DFT results

Task: estimate the hybrid DFT (HSE06) result for ZnBr₂ in R-3m, rhombohedral.
Answer: calculated E_g (direct) 4.62 eV